Simulation summary

Within HSE06, Li2MgI4 (space group Imma) is found to have a ΔE_f of -1.28 eV/atom. tetragonal LaCoAuGa₂ (space group P4/nmm, #129) was studied in WC, where its calculated band gap equals 0.00 eV.